Simulation summary

compound  theory  mean force-constant self-term for Y [N/m]  mean force-constant self-term for Ni [N/m]  mean force-constant self-term for Ru [N/m]  mean force-constant self-term for O [N/m]
double perovskite Y2NiRuO6  r²SCAN+U  203  204  508  189